Calculated properties

## clean NiAl(110) slab, surface Ni atom (bonded to 6 Al and 3 Ni, and to S of the adsorbate; 0.2 Å below the adsorbate-free surface's top heavy atom; one of 2 alike) beside reacted SF4 (split into S (on Al and Ni), 2 × F (on Al and Ni) and 2 × F (on Al)), surface coverage 1.08 nm⁻²
r2SCAN+rVV10 results
remark: other products may be lower
minimum Ni–Al bond length: 2.33 Å
distance from Ni to its farthest bonded Al neighbor: 2.53 Å
Ni-Ni bond length (min): 2.71 Å
maximum bond distance r_max(Ni–Ni): 2.76 Å
Ni–S bond length to the adsorbate: 2.29 Å